First-principles data

## D019 Ir3W, (10-11) slab, 9.7 Å film
r²SCAN results
electron work function: 4.90 eV

## FeRu2Nb (space group P4/mmm), (110) slab, 4.4 Å film
GGA-PBEsol results
electron work function: 4.62 eV